{"compound": "Ti₂GeN", "space_group": "P6₃/mmc, hexagonal", "method": "r²SCAN", "density ρ [g cm⁻³]": 5.90, "signed distance to the hull of all other phases (positive above) [meV/atom]": 23, "density of states at the Fermi energy [per eV per atom]": 0.51}
{"compound": "ScCdIn₂ intermetallic", "space_group": "P4/mmm, tetragonal", "system": "(111) face", "method": "r2SCAN+rVV10", "work function φ [eV]": 4.15}
{"compound": "Mg2GeO4", "space_group": "Fd-3m", "system": "(100) surface", "method": "r²SCAN", "surface formation energy [J m-2]": 1.66}
{"compound": "Ba₂BiIrO₆ (barium bismuth iridium oxide)", "space_group": "R-3, rhombohedral", "method": "r²SCAN", "density ρ [g cm⁻³]": 8.39, "signed distance to the hull of all other phases (positive above) [meV/atom]": 20, "cohesive energy (E_coh) [eV/atom]": 4.96}
{"compound": "TiRhAs (titanium rhodium arsenide)", "space_group": "Pnma, orthorhombic", "system": "(013) face", "method": "r²SCAN", "work function φ [eV]": 4.19}
{"compound": "lanthanum orthoborate", "space_group": "Pnma, orthorhombic", "method": "HSE", "calculated band-gap energy [eV]": 6.68}
{"compound": "Ca5B2", "space_group": "C2/c", "system": "no spin", "method": "r²SCAN", "density ρ [g cm⁻³]": 1.99, "cohesive energy (E_coh) [eV/atom]": 2.99, "density of states at the Fermi energy [per eV per atom]": 0.358}
{"compound": "calcium yttrium aluminate", "space_group": "I4mm, tetragonal", "method": "r²SCAN", "magnetic moment [μB per atom]": 0.00}